Simulation summary

Q: What does TASK give for a Si vacancy near the SiO<sub>2</sub>/4H-SiC(11-20) interface (0.7 Å into the 4H-SiC from interface 1, at a site bonded to 3 C + 1 O) (remark: one site in one model; one charge is only metastable; not converged with the cell's size; the same calculation in HSE06 missed its lab check)?
A: The -3/-4 CTL referenced to the 4H-SiC VBM is 3.56 eV.